DFT results

Compound, Space group, Case, Theory, Result
YAgSeS, P3m1, "+1% biaxial strain in the (0001) plane, other dimensions held", r2SCAN meta-GGA, frequency of the lowest Γ-point optical mode (negative values denote imaginary frequencies) 14.27 cm^-1; direction-averaged optical dielectric constant 6.546; directionally averaged long-wavelength refractive index 2.558; optical anisotropy Δn (n_e − n_o) -0.028
B11 TiAu, P4/nmm, +3.38% shear strain between [110] and [001], HSE12, frequency of the lowest Γ-point optical mode (negative values denote imaginary frequencies) 105.8 cm^-1
InGa3AlAs2Sb3, Cm, at 6 GPa, r2SCAN meta-GGA, frequency of the lowest Γ-point optical mode (negative values denote imaginary frequencies) 34.29 cm^-1
K2YSbTe4, P2/m, -, PET-OMat-S (machine-learned potential), frequency of the lowest Γ-point optical mode (negative values denote imaginary frequencies) 42.18 cm^-1
NbTi3Si4, Pm, -, SevenNet-l3i5 (machine-learned potential), frequency of the lowest Γ-point optical mode (negative values denote imaginary frequencies) 146.0 cm^-1
Ga4C3, R-3m, on the lattice of Al4C3, DFT (PBEsol), frequency of the lowest Γ-point optical mode (negative values denote imaginary frequencies) 91.24 cm^-1
Mo4Se3, R-3m, on the lattice of Bi4Se3, rVV10, frequency of the lowest Γ-point optical mode (negative values denote imaginary frequencies) -53.49 cm^-1
Al4NP2As, Pm, on the lattice of Ga4NP2As, r2SCAN meta-GGA, frequency of the lowest Γ-point optical mode (negative values denote imaginary frequencies) 97.36 cm^-1
HfTiSi2O8, C222, -0.75% uniaxial strain along [010], DFT (PBEsol), frequency of the lowest Γ-point optical mode (negative values denote imaginary frequencies) 121.0 cm^-1; directionally averaged lattice thermal conductivity κ_L at 300 K 7.145 W/(m K); average lattice thermal conductivity of the isotopically pure crystal at 300 K 7.160 W/(m K)
Zr5MoSi4, P4/m, -, PET-OMAD-S (machine-learned potential), frequency of the lowest Γ-point optical mode (negative values denote imaginary frequencies) 109.8 cm^-1
MgCu4Sn, F-43m, -1% biaxial strain in the (001) plane, r2SCAN meta-GGA, frequency of the lowest Γ-point optical mode (negative values denote imaginary frequencies) 78.35 cm^-1
NbTiGe, I4/mmm, on the lattice of HfTiGe, r2SCAN meta-GGA, frequency of the lowest Γ-point optical mode (negative values denote imaginary frequencies) 85.95 cm^-1